Computed values

compound & space group & theory & formation energy [eV/atom] \\
\hline
Au4Cu2Ho & #139 & r²SCAN & -0.4 \\